Simulation summary

Calculations on In3AuBa2 (Cm, no. 8) (-3% biaxial strain in the (001) plane) with PBEsol yield a DOS within ~0.2 eV of EF of 0.684 states/eV per atom, an elastic strain energy of 12.24 meV atom⁻¹ and an average in-plane normal stress (+ tensile, − compressive) of -2.338 GPa.
Calculations on Ti3S5Se (Cm, no. 8) with rev-vdW-DF2 yield a DOS within ~0.2 eV of EF of 0.172 states/eV per atom.
Calculations on InCuBa2 (Fm-3m, no. 225) with LDA yield a DOS within ~0.2 eV of EF of 0.834 states/eV per atom and an average Fermi velocity of 4.231 10⁵ m/s.
Calculations on GaCuPt2 (Fm-3m, no. 225) with r2SCAN yield a DOS within ~0.2 eV of EF of 0.444 states/eV per atom, an average Fermi velocity of 6.726 10⁵ m/s, an orientationally averaged unscreened plasma frequency of 6.903 eV and a ρ × λ (directional average) of 8.411 10⁻¹⁶ Ω m².
Calculations on AlB2-type ZrB2 (+1.5% shear strain between [0001] and [1-100]) with HSE06 yield a DOS within ~0.2 eV of EF of 0.082 states/eV per atom, an elastic strain energy of 1.970 meV atom⁻¹ and a σ_shear of 4.139 GPa.
With r2SCAN, we obtain for Pt4LaCa (Immm, no. 71) a DOS within ~0.2 eV of EF of 0.787 states/eV per atom.
Calculations on Ga2ZnPd2Sc (P-3m1, no. 164) (on the lattice of ScPd2AgGa2) with r2SCAN yield a DOS within ~0.2 eV of EF of 0.487 states/eV per atom.
With r2SCAN, we obtain for Cu2Ge2STe3 (R3m, no. 160) (remark: doubtful) a DOS within ~0.2 eV of EF of 0.506 states/eV per atom.
With HSE06, we obtain for ordered Sn0.375Ge0.375Si0.25 (R3m, no. 160) a DOS within ~0.2 eV of EF of 0.073 states/eV per atom.
With r2SCAN+rVV10, we obtain for Ta2CoAl3 (R-3m) (+1% uniaxial strain along [11-20]) a DOS within ~0.2 eV of EF of 0.745 states/eV per atom, an elastic strain energy of 1.313 meV atom⁻¹ and a uniaxial stress σ (positive in tension) of 2.882 GPa.
With r2SCAN+rVV10, we obtain for AlNi2La2 (Immm, no. 71) a DOS within ~0.2 eV of EF of 0.739 states/eV per atom.
With optB88-vdW, we obtain for L11 PtCu (R-3m) a DOS within ~0.2 eV of EF of 0.430 states/eV per atom, an average Fermi velocity of 7.382 10⁵ m/s, an orientationally averaged unscreened plasma frequency of 6.841 eV, an in-plane Drude plasma frequency of 7.643 eV, a c-axis unscreened plasma energy of 4.856 eV and a ρ × λ (directional average) of 8.466 10⁻¹⁶ Ω m².
Calculations on MoRh2 (Immm) with MS-PBEl yield a DOS within ~0.2 eV of EF of 1.052 states/eV per atom and an average Fermi velocity of 3.883 10⁵ m/s.
Calculations on AlNiMo (Imma, no. 74) with SOGGA yield a DOS within ~0.2 eV of EF of 0.568 states/eV per atom.
Calculations on Pt5Ag3 (Cmmm) with PBEsol yield a DOS within ~0.2 eV of EF of 0.849 states/eV per atom, a Voigt–Reuss–Hill shear modulus of 59.68 GPa, an E_Hill of 163.8 GPa, a Voigt-Reuss-Hill Poisson ratio ν_VRH of 0.372, a longitudinal wave speed cL in a polycrystal of 4.108 km/s and a polycrystalline shear wave velocity of 1.852 km/s.
With HSE03, we obtain for BaLaPt4 (F-43m) a DOS within ~0.2 eV of EF of 0.616 states/eV per atom.